Calculated properties

| crystal | space group | functional | remark | mean atomic volume [A^3/atom] |
|---|---|---|---|---|
| Au4Nb | I4/mmm | PBEsol | - | 17.0 |
| CdHg6SeTe6 | Imm2 | Stillinger-Weber (force field) | - | 32.8 |
| TiMo3 | Fm-3m | r2SCAN+SOC | - | 15.6 |
| CoPdSi | P4/nmm | PET-OMat-S (machine-learned potential) | - | 12.9 |
| As3BGa2 | I-4m2 | MACE-MPA-0 (machine-learned potential) | - | 20.2 |
| La3Mn4Sn4 | Immm | PET-OMat-S (machine-learned potential) | not the ground state | 24.4 |
| ordered Cd0.5Zn0.25Hg0.25Se0.5Te0.5 | Cm | PBEsol | - | 29.7 |
| SrAg2SnS2Se2 | C2 | HSE06 | - | 26.0 |
| BaPdSn | P2_13 | r²SCAN | - | 30.6 |
| AgGe2As3 | Cc | r²SCAN | - | 23.9 |
| Ba2Ge4InPt2Sn | P4mm | PBEsol | - | 22.9 |
| CGaTiZr2 | Cmcm | HISS | - | 16.5 |